Simulation summary

With r²SCAN+rVV10, we obtain for EtSH adsorbed on fluorinated wurtzite ZnO(0001), with 5.6 bridging F per nm² (non-dissociative adsorption, θ = 0.92 nm⁻²) (remark: the slab has an unscreened polarization field; a bond of the surface opens) a net Bader charge on the adsorbate of 0.16 e and a vacuum level shift on adsorption of -0.84 eV.
With r2SCAN, we obtain for Ba on In's site in zinc-blende InP (F-43m) (charge -1) (remark: rough, as an atom is too loosely held to be harmonic; its structure depends on the supercell's size) an on-site force constant of Ba (softest direction) of 6.5 eV/Å², an on-site force constant of Ba (intermediate direction) of 6.7 eV/Å² and an on-site force constant of Ba (stiffest direction) of 6.7 eV/Å².